{"compound": "the reaction MoCp(CO)2(NO)* → MoCp(CO)2* + NO* on Mo(321)", "method": "harmonic transition-state theory on r²SCAN+rVV10//rev-vdW-DF2", "remark": "the same calculation in rev-vdW-DF2 missed its lab check on barriers; it probably has a faster way to split; only an estimate, as no saddle converged", "log10 of the rate constant of the forward reaction in s⁻¹ at 200 °C": 7.5, "log10 of the rate constant of the forward reaction in s⁻¹ at 300 °C": 8.7, "log10 of the rate constant of the forward reaction in s⁻¹ at 400 °C": 9.5, "base-10 logarithm of the per-site reverse rate constant in s⁻¹ at 300 °C and unit coverages": 5.6, "log10 of the reaction probability per incident gas molecule at 300 °C": 0.0}